{"compound": "monoclinic MoS4W", "space_group": "P21/m", "method": "PBE+D3(BJ)", "density [g/cm³]": 6.418, "mean distance to the nearest neighbour [Å]": 2.409, "lattice constant a [Å]": 5.686, "lattice constant b [Å]": 3.187, "lattice constant c [Å]": 11.72, "β of the conventional cell [°]": 96.32}
{"compound": "CrMoO6", "system": "sheet", "method": "PBEsol", "remark": "doubtful", "electron affinity [eV]": 7.41}